First-principles data

Q: What does PW6B95-D3(BJ)//ωB97X-D3(BJ) give for the gas-phase reaction between SnCl2 and SiH3 yielding SnCl and SiH3Cl by abstraction?
A: The reaction enthalpy ΔH_r (298 K) is -52.0 kJ/mol.

Q: What does RPBE//PBE0-D3(BJ) give for the gas-phase reaction Al(CH3O)(CH3)2 → Al(CH3O) + C2H6 (remark: not checked against measurements)?
A: The heat of reaction, ΔH, at 298 K is 84.7 kJ/mol.

Q: What does rev-vdW-DF2//PBE0-D3(BJ) give for the gas-phase reaction Hf(N(CH3)2)4 → Hf(CH3NCH2)(N(CH3)2)2 + HN(CH3)2 (remark: not checked against measurements)?
A: The heat of reaction, ΔH, at 298 K is 244.8 kJ/mol.

Task: estimate the ωB97M-V//PBE0-D3(BJ) result for the gas-phase reaction SiH2(NMe2)2 + H2O → SiH(NMe2)2(OH) + H2.
Answer: ΔrH(298 K) -103.8 kJ/mol, Gibbs energy change on reaction at 298 K and 1 bar -96 kJ/mol, Gibbs energy change on reaction at 500 K and 1 bar -91 kJ/mol and Gibbs energy change on reaction at 700 K and 1 bar -87 kJ/mol

Task: estimate the r2SCAN-D4//PBE0-D3(BJ) result for the gas-phase reaction SiH3(NSi2H6) + H2O → SiH2(NSi2H6)(OH) + H2 (NSi2H6: disilylamido).
Answer: ΔrH(298 K) -99.3 kJ/mol

Q: What does r2SCAN+rVV10//PBE0-D3(BJ) give for the gas-phase reaction Al(CH3CH(CH2)CH3)F2 → Al(CH3CH(CH2)CH3)F + F (remark: not checked against measurements)?
A: The heat of reaction, ΔH, at 298 K is 652.3 kJ/mol.

Task: estimate the r2SCAN-D4//PBE0-D3(BJ) result for the gas-phase reaction Al(N(CH3)2)I2 → AlI2 + N(CH3)2 (remark: not checked against measurements).
Answer: heat of reaction, ΔH, at 298 K 342.3 kJ/mol

Task: estimate the r2SCAN-D4//ωB97X-D3(BJ) result for the gas-phase reaction Hf(MeCp)2(CH3)2 + Si(NH2)4 → Hf(NHSi(NH2)3)(MeCp)2(CH3) + CH4 (second reactant: a molecular model of an amino group; surface modeled: silicon nitride) (remark: not checked against measurements).
Answer: reaction enthalpy ΔH_r (298 K) -115.8 kJ/mol

Task: estimate the PBE0-D3(BJ)//ωB97X-D3(BJ) result for the gas-phase abstraction Ga(C2H5)3 + H → Ga(C2H4)(C2H5)2 + H2.
Answer: reaction enthalpy ΔH_r (298 K) -56.0 kJ/mol

Q: What does CCSD(T)//ωB97X-D3(BJ) give for the vapor-phase conversion of InF3 and AlCl3 into InClF2 and AlCl2F by exchange of ligands (remark: not checked against measurements)?
A: The reaction enthalpy ΔH_r (298 K) is -88.3 kJ/mol.

Task: estimate the ωB97M-V//ωB97X-D3(BJ) result for the gas-phase protolysis MoH2Cp2 + HCOOH → MoH(HCOO)Cp2 + H2 (remark: this method missed its lab check on transition metals' reaction enthalpies).
Answer: reaction enthalpy ΔH_r (298 K) -16.6 kJ/mol, free enthalpy of reaction Δ_rG at 100 °C and 1 bar 2.3 kJ/mol, free enthalpy of reaction Δ_rG at 200 °C and 1 bar 7.5 kJ/mol, free enthalpy of reaction Δ_rG at 300 °C and 1 bar 12.3 kJ/mol and free enthalpy of reaction Δ_rG at 400 °C and 1 bar 17.0 kJ/mol

Q: What does r2SCAN-D4//ωB97X-D3(BJ) give for the gas-phase reaction Hf(N(CH3)2)3Cp + cyclo[CH2SiH2CH2SiH2] → Hf(CH2SiH2CH2SiH2N(CH3)2)(N(CH3)2)2Cp (second reactant: a molecular model of a carbosilane ring of two Si; surface modeled: a low-k organosilicate) (remark: not checked against measurements)?
A: The reaction enthalpy ΔH_r (298 K) is -63.1 kJ/mol.

Task: estimate the ωB97M-V//ωB97X-D3(BJ) result for the gas-phase insertion reaction of SiH2 with PtCl2(CO)2 giving Pt(SiH2Cl)Cl(CO)2 (remark: this method missed its lab check on transition metals' reaction enthalpies).
Answer: reaction enthalpy ΔH_r (298 K) -349.7 kJ/mol, free enthalpy of reaction Δ_rG at 100 °C and 1 bar -293.0 kJ/mol, free enthalpy of reaction Δ_rG at 200 °C and 1 bar -277.1 kJ/mol, free enthalpy of reaction Δ_rG at 300 °C and 1 bar -261.2 kJ/mol and free enthalpy of reaction Δ_rG at 400 °C and 1 bar -245.4 kJ/mol

Q: What does rev-vdW-DF2//PBE0-D3(BJ) give for the gas-phase reaction cyclo[CH(SiH3)CHCHCHCH] → cyclo[C(SiH3)CHCHCHCH] + H (remark: not checked against measurements)?
A: The heat of reaction, ΔH, at 298 K is 350.3 kJ/mol.

Q: What does r2SCAN-D4//PBE0-D3(BJ) give for the gas-phase reaction Zn(NHMe)2 → ZnH(NHMe) + HN=CH2 (remark: not checked against measurements)?
A: The ΔrH(298 K) is 114.0 kJ/mol.

Task: estimate the r2SCAN-D4//ωB97X-D3(BJ) result for the gas-phase reaction MoH2Cp2 + Si(NH2)4 → MoH(NH2)Cp2 + SiH(NH2)3 (second reactant: a molecular model of an amino group; surface modeled: silicon nitride) (remark: not checked against measurements).
Answer: reaction enthalpy ΔH_r (298 K) 134.3 kJ/mol

Q: What does ωB97M-V//PBE0-D3(BJ) give for the gas-phase reaction SiH3CH3 → SiH2CH3 + H (remark: not checked against measurements)?
A: The heat of reaction, ΔH, at 298 K is 390.9 kJ/mol.

Task: estimate the PBE0-D3(BJ) result for the gas-phase reaction La(NMe2)3 + H2O → La(NMe2)2(OH) + HNMe2 (remark: not checked against measurements).
Answer: ΔrH(298 K) -66.1 kJ/mol and ΔS(298 K, 1 bar) for the reaction 39 J/(mol K)

Q: What does ωB97M-V//ωB97X-D3(BJ) give for the gas-phase abstraction Ru(Me-amd)2(CO)2 + H → Ru(CH3NC(CH3)NCH2)(Me-amd)(CO)2 + H2 (Me-amd: N,N'-dimethylacetamidinate) (remark: this method missed its lab check on transition metals' reaction enthalpies)?
A: The reaction enthalpy ΔH_r (298 K) is -77.4 kJ/mol, the free enthalpy of reaction Δ_rG at 100 °C and 1 bar is -79.4 kJ/mol, the free enthalpy of reaction Δ_rG at 200 °C and 1 bar is -81.1 kJ/mol, the free enthalpy of reaction Δ_rG at 300 °C and 1 bar is -83.1 kJ/mol and the free enthalpy of reaction Δ_rG at 400 °C and 1 bar is -85.3 kJ/mol.

Q: What does rev-vdW-DF2//PBE0-D3(BJ) give for the gas-phase reaction Sc(Me-amd)3 → Sc(CH3NC(CH3)NCH2)(Me-amd) + HMe-amd (HMe-amd: N,N'-dimethylacetamidine, Me-amd: N,N'-dimethylacetamidinate) (remark: not checked against measurements)?
A: The heat of reaction, ΔH, at 298 K is 267.5 kJ/mol.

Task: estimate the ωB97M(2)//PBE0-D3(BJ) result for the gas-phase reaction Al(CH3CH(CH2)CH3)2(CH3) → AlH(CH3CH(CH2)CH3)(CH3) + CH3C(CH2)CH3 (remark: the same calculation in ωB97M-V missed its lab check).
Answer: heat of reaction, ΔH, at 298 K 104.4 kJ/mol

Q: What does ωB97M-V//ωB97X-D3(BJ) give for the vapor-phase conversion of NbBr5 and Al(CH3)2Cl into NbBr4Cl and Al(CH3)2Br by exchange of ligands (remark: not checked against measurements)?
A: The reaction enthalpy ΔH_r (298 K) is -0.6 kJ/mol, the free enthalpy of reaction Δ_rG at 100 °C and 1 bar is -3.0 kJ/mol, the free enthalpy of reaction Δ_rG at 200 °C and 1 bar is -3.9 kJ/mol, the free enthalpy of reaction Δ_rG at 300 °C and 1 bar is -4.7 kJ/mol and the free enthalpy of reaction Δ_rG at 400 °C and 1 bar is -5.6 kJ/mol.

Task: estimate the r2SCAN-D4//ωB97X-D3(BJ) result for the vapor-phase conversion of RuF5 and SiH2Cl2 into RuClF4 and SiH2ClF by exchange of ligands (remark: not checked against measurements).
Answer: reaction enthalpy ΔH_r (298 K) -102.3 kJ/mol

Q: What does CCSD(T)//PBE0-D3(BJ) give for the gas-phase reaction BiBr3 + H2O → BiBr2(OH) + HBr (remark: not checked against measurements)?
A: The ΔrH(298 K) is 78.1 kJ/mol.

Q: What does ωB97M(2)//PBE0-D3(BJ) give for the gas-phase reaction WCl6 + NH3 → WCl5(NH2) + HCl (remark: not checked against measurements)?
A: The ΔrH(298 K) is -5.3 kJ/mol.

Q: What does optB88-vdW//PBE0-D3(BJ) give for the gas-phase reaction SiH3N(CH3)2 → SiHN(CH3)2 + H2 (remark: not checked against measurements)?
A: The heat of reaction, ΔH, at 298 K is 131.6 kJ/mol.

Task: estimate the PBE0-D3(BJ) result for the gas-phase reaction BMe2(tBu) → BHMe2 + Me2C=CH2 (remark: not checked against measurements).
Answer: ΔrH(298 K) 116.2 kJ/mol and ΔS(298 K, 1 bar) for the reaction 171 J/(mol K)

Q: What does RPBE//PBE0-D3(BJ) give for the gas-phase reaction AlBrI2 → AlBrI + I (remark: not checked against measurements)?
A: The heat of reaction, ΔH, at 298 K is 281.6 kJ/mol.

Task: estimate the r2SCAN-D4//PBE0-D3(BJ) result for the gas-phase reaction BiH2Cl → BiH + HCl (remark: not checked against measurements; spin-orbit coupling is treated only roughly).
Answer: ΔrH(298 K) 73.6 kJ/mol

Task: estimate the PBE0-D3(BJ)//ωB97X-D3(BJ) result for the gas-phase protolysis Rh(C2H4)2Cp + HI → Rh(C2H4)2I + CpH (remark: the same calculation in ωB97M-V missed its lab check on transition metals' reaction enthalpies).
Answer: reaction enthalpy ΔH_r (298 K) 61.6 kJ/mol

Q: What does rev-vdW-DF2//PBE0-D3(BJ) give for the gas-phase reaction Al(C2H5)2Cp → Al(C2H5)Cp + C2H5 (remark: not checked against measurements)?
A: The heat of reaction, ΔH, at 298 K is 277.0 kJ/mol.

Task: estimate the CCSD(T)//ωB97X-D3(BJ) result for the gas-phase ligand exchange RhCl3 + BH3 → RhHCl2 + BH2Cl (remark: not checked against measurements; a ground state's spin is unsure; a large T1 diagnostic).
Answer: reaction enthalpy ΔH_r (298 K) -116.9 kJ/mol